With r²SCAN, we obtain for the (11-20) face of ScZrNbAl3 (space group R3m) a work function Φ of 4.2 eV. Calculations on the (201) face of trinickel boride (Ni3B) (space group Pnma) (no spin) with r²SCAN yield a work function Φ of 5.0 eV. With r²SCAN, we obtain for the (10-14) face of NaTa2N3 (space group P6_3/mmc) a work function Φ of 3.7 eV. Calculations on the (20-21) face of Zr2S (space group P6_3/mmc) with r2SCAN+rVV10 yield a work function Φ of 4.1 eV. With r²SCAN, we obtain for the (0001) face of Fe3SnGe (space group R-3m) a work function Φ of 4.7 eV. Calculations on the (001) face of Zr2TaCN2 (space group I4/mmm) with r²SCAN yield a work function Φ of 2.1 eV. With r²SCAN, we obtain for the (101) face of YPd (space group Pnma) a work function Φ of 2.7 eV. With r²SCAN, we obtain for the (101) face of Sc4Mg2HfTaAs8 (space group Cmmm) a work function Φ of 4.1 eV. With r²SCAN, we obtain for the (110) face of Fe9Co2Cu (space group P4/mmm) a work function Φ of 4.8 eV. With r²SCAN, we obtain for the (001) face of Ni4GeAs (space group Pnma) (no spin) a work function Φ of 4.9 eV. With r²SCAN, we obtain for the (010) surface of K2Ir3Ge2As (space group Cmcm) a work function Φ of 1.6 eV. Calculations on the (111) face of orthorhombic nickel monogermanide (no spin) with r²SCAN yield a work function Φ of 4.7 eV. Calculations on the (112) face of Fe4Co (space group I4/mmm) with r²SCAN yield a work function Φ of 4.2 eV. With GGA-PBEsol, we obtain for the (110) face of ZrRh2Bi (space group I4/mmm) a work function Φ of 4.3 eV. Calculations on the (100) face of Rh2Ir2Si3As (space group P2_1/c) with r²SCAN yield a work function Φ of 5.0 eV. Calculations on the (112) face of V5B6 (space group I4_1/amd) with r²SCAN yield a work function Φ of 4.6 eV. With r²SCAN, we obtain for the (010) surface of VNiB (space group Cmcm) (no spin) a work function Φ of 4.9 eV. Calculations on the (001) face of BaSc2OsGe (space group P4/nmm) with r²SCAN yield a work function Φ of 1.8 eV. Calculations on the (001) surface of Ga3Zr8Si5Te8 (space group P-4m2) with r²SCAN yield a work function Φ of 4.9 eV. Calculations on the (21-30) surface of Y4InN3 (space group P63/mmc) with r²SCAN yield a work function Φ of 2.5 eV. Calculations on the (101) face of KPtGa6 (space group P4/mmm) with r2SCAN+rVV10 yield a work function Φ of 3.2 eV. Calculations on the (211) surface of LaMg8 (space group I4/mmm) with r²SCAN yield a work function Φ of 3.4 eV. Calculations on the (0001) face of SnTaS2 (space group R-3m) with r2SCAN+rVV10 yield a work function Φ of 6.0 eV. Calculations on the (001) face of Zr2OsPd2Cd2 (space group I4/mmm) with r²SCAN yield a work function Φ of 3.7 eV.